Computed values

Crystal & Symmetry & System & Functional & Remark & Result \\
\hline
SrAg8Ga4 intermetallic & No. 12 & neutral Ga vacancy, simulation box of 26 atoms & HSE12s & - & electronic DOS in a window of about ±0.4 eV centered on the Fermi energy 0.287 states/eV per atom \\
ZrTiPd & P4/mmm & - & DFT (PBEsol) & - & stiffness matrix element C33 163.7 GPa; stiffness matrix element C44 76.11 GPa; ν_VRH 0.341; longitudinal wave velocity of the polycrystalline aggregate 5.221 km/s; S-wave velocity of the polycrystalline material 2.568 km/s; Debye characteristic temperature from elastic data 330.6 K \\
CaGa4 intermetallic & No. 139 & (100) surface plane, 13.0-Å-thick slab & DFT (r2SCAN) & - & mean nearest-neighbor separation 2.680 Å; film thickness (nucleus to nucleus) 11.04 Å; shortest interatomic distance 2.437 Å \\
WNbS2Se2 & No. 12 & - & HSE06+D3(BJ) & - & calculated bandgap energy 0.00 eV \\
HfS2 (hafnium sulfide) & No. 166 & 2D slab, 1 ML & DFT-LDA & - & conduction band minimum below the vacuum level 5.38 eV \\
La6CN2 & P-1 & (100) surface, 10.7 Å film & hybrid DFT (HSE06) & - & calculated bandgap energy 0.00 eV \\
Al2Cs2P2S & No. 12 & (010) surface plane, 4.0-Å-thick slab & hybrid DFT (HSE06) & - & ionisation energy 3.74 eV \\
IrAl5 intermetallic & No. 140 & neutral Ir vacancy, simulation box of 48 atoms & r2SCAN+SOC & - & electronic DOS in a window of about ±0.4 eV centered on the Fermi energy 0.296 states/eV per atom \\
Sr3Pd4Bi2Sb2 & P-3m1 & - & DFT (r2SCAN) & - & electronic DOS in a window of about ±0.4 eV centered on the Fermi energy 0.322 states/eV per atom \\
RhPtGe (rhodium platinum germanide) & No. 216 & (110) surface plane, 6.1-Å-thick slab & hybrid DFT (HSE06) & doubtful: it includes the strain energy of another functional's geometry & specific surface energy 1.71 J/m² \\
Pt4S3Se4Te & No. 1 & N on the S site (site 2 of 3), 1 out of 6 & PET-OMat-S+D3(BJ) (machine-learned potential) & - & energy of substitution 3.42 eV \\
CrIr intermetallic & No. 123 & - & PBEsol+SOC & doubtful: the cells may be in different spin or electronic states, so their differences needn't come from the stated change & electronic DOS in a window of about ±0.2 eV centered on the Fermi energy 0.954 states/eV per atom \\
PdAuIn4 intermetallic & No. 123 & (101) surface plane, 11.1-Å-thick slab & DFT (PBEsol) & - & vacuum work function 4.12 eV \\
FeCoPt2Ni3 & P2/m & - & DFT (r2SCAN) & - & net magnetic moment μ 1.09 μB/atom \\
TaMo2Si6 & C222 & neutral Mo vacancy, 36-atom cell & hybrid DFT (HSE06) & - & electronic DOS in a window of about ±0.4 eV centered on the Fermi energy 0.242 states/eV per atom \\
Cs2Rb2OAt2 & I4/mmm & - & PET-MAD-S 1.6 (machine-learned potential) & - & stiffness matrix element C44 3.92 GPa; ν_VRH 0.228 \\
MoKPO5Cl & No. 129 & (100) surface plane, 6.4-Å-thick slab & DFT (PBEsol) & - & largest atomic spin magnetic moment 0.455 μB \\
TaVW4 intermetallic & No. 123 & (110) surface plane, 6.7-Å-thick slab & hybrid DFT (HSE06) & - & calculated bandgap energy 0.00 eV \\
PbTe (lead telluride) & - & slab cut parallel to the (11-20) plane, t ≈ 11 Å, outermost Pb atoms replaced with Hg & DFT (PBEsol) & - & conduction band minimum below the vacuum level 4.62 eV \\
Ti3TaC2N2 & R-3m & (11-20) surface, 6.1 Å film & DFT (r2SCAN) & - & electronic DOS in a window of about ±0.2 eV centered on the Fermi energy 0.476 states/eV per atom \\
Sr2CaAl9 & R-3m & - & DFT (r2SCAN) & - & a-axis length 5.749 Å; cell length c 27.04 Å \\
Pt2Fe3Si2 (platinum iron silicide) & No. 12 & - & AM05 & - & net magnetic moment μ 0.94 μB/atom \\
CoPdNi4 intermetallic & No. 99 & - & MACE-MPA-0 (machine-learned potential) & - & bulk modulus B 204 GPa \\
D019 SnTi3 & No. 194 & (10-10) surface plane, 15.2-Å-thick slab & BEEF-vdW & - & vacuum work function 4.41 eV \\
HfZr2C3 (hafnium zirconium carbide) & No. 164 & (10-10) surface plane, 11.4-Å-thick slab & TM & doubtful: it includes the strain energy of another functional's geometry & specific surface energy 4.06 J/m² \\
SbS & No. 164 & Si on the Sb site (site 2 of 3), 1 out of 24 & r2SCAN+D3(BJ) & doubtful: it includes the strain energy of another functional's geometry & energy of substitution 0.05 eV \\
Mg2TiO4 (magnesium titanium oxide) & No. 91 & Bi on the Ti site, 1 out of 4 & DFT (r2SCAN) & - & energy of substitution 8.34 eV \\
SrFeN2 (strontium iron nitride) & No. 14 & (001) surface plane, 12.3-Å-thick slab & r2SCAN+rVV10 & doubtful: it includes the strain energy of another functional's geometry & specific surface energy 1.19 J/m² \\
CsLiAg2Br4 (cesium lithium silver bromide) & No. 23 & - & DFT (PBEsol) & - & ⟨ε_∞⟩ 3.645; n_avg (long-wavelength limit, mean over directions) 1.909 \\
Ga2Li10SeS7 & No. 8 & short dopant–dopant distance & hybrid DFT (HSE06) & - & calculated largest eigenvalue gap in the neighborhood of the Fermi level 3.782 eV; calculated HOMO-LUMO energy gap ΔE_HL 3.782 eV; pair interaction energy E_int (negative values indicate attraction) -0.031 eV \\
Zr6ZnSb2 & P-62m & (10-10) surface, 13.2 Å film & hybrid DFT (HSE06) & - & calculated bandgap energy 0.00 eV \\
Ti3Pt5Ag4 intermetallic & No. 8 & - & PET-OMat-S (machine-learned potential) & - & bulk modulus B 111 GPa \\